compound	space group	system	functional	remark	result	lab value
In₃Al₃P₄As₂	P3m1	+1% biaxial strain in the (0001) plane	r2SCAN	-	average volume per atom 24.2 A^3/atom	-
HfTa₂SiC₄	R3m	-	SevenNet-l3i5 (machine-learned potential)	-	lowest ω_opt(Γ) (< 0 if imaginary) 66.45 1/cm	-
Ru₄PtNi	Cm	Cm order with 50% unlike pairs	optPBE-vdW	-	DOS near E_F (about ±0.4 eV) 1.207 states/eV per atom	-
RhCu₄Al₅	C2/m	+1.5% biaxial strain in the (010) plane	PBEsol	-	average volume per atom 14.1 A^3/atom	-
GaNbO4	C2/m	+0.75% uniaxial strain along [100]	HSE06	-	calculated bandgap energy 5.22 eV	-
ordered OsAl₁.₅Ga₀.₅	C2	-	r2SCAN	-	B_0 209 GPa	-
In₅AlP₄Sb₂	Cm	-0.5% uniaxial strain along [010]	PBEsol	-	calculated bandgap energy 0.00 eV	-
TaRuCoNi	Pmmm	-	PBEsol	-	enthalpy of formation -0.28 eV atom⁻¹	-
Na₂HF	P4/mmm	-	LDA	-	average volume per atom 12.1 A^3/atom	-
Sr2Zn3Ga4Si	P-4m2	-	WC	doubtful: it includes the strain energy of another functional's geometry	enthalpy of formation -0.41 eV atom⁻¹	-
Cd₅Be₃S₇Te	Cm	-	r2SCAN	-	hole effective mass (harmonic mean over directions) 0.571 m_e	-
SrPd₂Si₂	P4/nmm	-	PET-MAD-S 1.6 (machine-learned potential)	-	average volume per atom 18.6 A^3/atom	-
CsRbCd₂Bi₂	P4mm	-	PBEsol	-	elastic stiffness constant C33 23.51 GPa; elastic stiffness constant C44 6.04 GPa; VRH Poisson's ratio 0.280; longitudinal acoustic velocity (polycrystalline average) 2.172 km s⁻¹; transverse acoustic velocity v_T in polycrystalline form 1.201 km s⁻¹; θ_D^el 120.1 K	-
HgS	P3₁21	-	r2SCAN	-	DOS near E_F (about ±0.2 eV) 0.303 states/eV per atom	-
epsilon-Ti₂N	P4₂/mnm	+1.2% biaxial strain in the (110) plane	r2SCAN	-	a-axis lattice constant 4.958 angstrom; lattice constant c 3.064 angstrom; calculated density 4.840 g/cm3; avg. NN distance r_NN 2.080 angstrom; minimum distance from Ti to its nearest neighbors 2.066 angstrom; longest Ti bond length in the first coordination shell 2.101 angstrom	unstrained Ti2N (P42/mnm): density 4.913 g/cm³ (X-ray density); unstrained Ti2N (β, TiO2 type, P42/mnm): a = 4.946, c = 3.03 Å
SbNO₂F₆	Cmmm	-	TASK	doubtful	hole effective mass (harmonic mean over directions) 4.766 m_e	-